| formula | system | functional | remark | stretched Al-N bond length in the TS geometry (bond breaking) [Å] | ν‡ (magnitude of the imaginary frequency, fixed slab) [cm^-1] | Bader charge on the adsorbate in the transition state (net) [e] | zero-point vibrational energy correction to the forward reaction barrier [eV] |
|---|---|---|---|---|---|---|---|
| reaction Al(N(CH3)2)3* → Al(N(CH3)2)2* + N(CH3)2* on Al-terminated RuAl(100) precovered with 1.9 dmbd per nm² | 1.61 nm² cell, dmbd: 2,3-dimethylbutadiene | rev-vdW-DF2 | the layer rearranges into a higher form than its reference, and a lower one may exist | 3.18 | 109 | -0.50 | 0.07 |
| Al(iPr-amd)(C<sub>2</sub>H<sub>5</sub>)* -> Al(C<sub>2</sub>H<sub>5</sub>)* + iPr-amd* on the Al-terminated (10-11) surface of Ni<sub>2</sub>Al<sub>3</sub> | iPr-amd: N,N'-diisopropylacetamidinate | rev-vdW-DF2 | - | 2.73 | 57 | -1.27 | 0.00 |
| loss of N(CH<sub>3</sub>)<sub>2</sub> from cyclopentadienyl Al(N(CH<sub>3</sub>)<sub>2</sub>)2(Cp)* to give Al(N(CH<sub>3</sub>)<sub>2</sub>)(Cp)* and N(CH<sub>3</sub>)<sub>2</sub>* on the Al termination of NiAl(100) | - | rev-vdW-DF2 | - | 2.99 | 172 | -3.05 | -0.06 |
| reaction Al(N(CH3)3)* → Al* + N(CH3)3* on Al/Cu-terminated θ-CuAl2(101) | - | rev-vdW-DF2 | - | 3.21 | 53 | 0.26 | -0.06 |